{"compound": "Sc3InN(110)/cubic lanthanum aluminate (110) interface, coincidence cell 2", "method": "r2SCAN+rVV10", "remark": "this method failed a lab check: work of separation", "work of separation [J/m²]": 1.58}
{"compound": "Zr5Al3C(10-10)/HoRh(110) interface, coincidence cell 2", "method": "r2SCAN+rVV10", "work of separation [J/m²]": 3.35, "shortest distance across [Å]": 2.48, "contact potential [eV]": 0.891}
{"compound": "aluminum(111)/CaMgC2O6(10-11) interface", "method": "r2SCAN+rVV10", "remark": "this method failed a lab check: work of separation", "work of separation [J/m²]": 0.363}
{"compound": "praseodymium aluminate (11-20)/Sr2SnS4(100) interface", "method": "r2SCAN+rVV10", "work of separation [J/m²]": 0.648, "shortest distance across [Å]": 2.40, "interface dipole [eV]": 1.08}
{"compound": "magnesium(0001)/zirconium dihydride (112) interface, coincidence cell 3", "method": "r2SCAN+rVV10", "work of separation [J/m²]": 1.51, "shortest distance across [Å]": 2.04, "contact potential [eV]": 0.649}
{"compound": "R-3 Zn2SiO4(11-20) on Fm-3m RbH(110)", "method": "r2SCAN+rVV10", "work of separation [J/m²]": 1.46, "shortest distance across [Å]": 1.59, "interface dipole [eV]": 2.36}
{"compound": "Fm-3m Ag(111) on P-31m CdAs2O6(10-10)", "method": "r2SCAN+rVV10", "remark": "this method failed a lab check: work of separation", "work of separation [J/m²]": 1.01}
{"compound": "Cs2Se3(010)/silicon(110) interface, coincidence cell 2", "method": "r2SCAN+rVV10", "work of separation [J/m²]": 0.477, "shortest distance across [Å]": 2.39, "interface dipole [eV]": -2.87}
{"compound": "calcium telluride (100)/barium stannate (100) interface", "method": "r2SCAN+rVV10", "work of separation [J/m²]": 0.977, "shortest distance across [Å]": 2.32, "interface dipole [eV]": 0.289}
{"compound": "tin disulfide (0001)/zinc oxide (0001)A interface", "method": "r2SCAN+rVV10", "work of separation [J/m²]": 0.757, "shortest distance across [Å]": 1.59, "interface dipole [eV]": 0.653}
{"compound": "cubic gallium nitride (110)/rubidium pentasulfide (001) interface", "method": "r2SCAN+rVV10", "work of separation [J/m²]": 0.498, "shortest distance across [Å]": 2.49, "interface dipole [eV]": 1.69}
{"compound": "PtGeSe(010)/monoclinic gallium oxide (100) interface", "method": "r2SCAN+rVV10", "work of separation [J/m²]": 0.418, "shortest distance across [Å]": 2.86, "interface dipole [eV]": -0.407}
{"compound": "Im-3m Ta(110) on P63/mmc Er(10-11)", "method": "r2SCAN+rVV10", "work of separation [J/m²]": 3.13, "shortest distance across [Å]": 3.00, "contact potential [eV]": 1.65}
{"compound": "thorium oxyselenide (001)/barium stannate (100) interface, coincidence cell 3", "method": "r2SCAN+rVV10", "work of separation [J/m²]": 0.864, "shortest distance across [Å]": 2.05, "interface dipole [eV]": 1.16}
{"compound": "strontium disulfide (001)/SrCuAs(10-10) interface, coincidence cell 2", "method": "r2SCAN+rVV10", "work of separation [J/m²]": 1.43, "shortest distance across [Å]": 2.30, "interface dipole [eV]": 0.685}
{"compound": "phosphorus pentoxide (100)/germanium(110) interface", "method": "r2SCAN+rVV10", "work of separation [J/m²]": 0.232, "shortest distance across [Å]": 2.59, "interface dipole [eV]": 0.00508}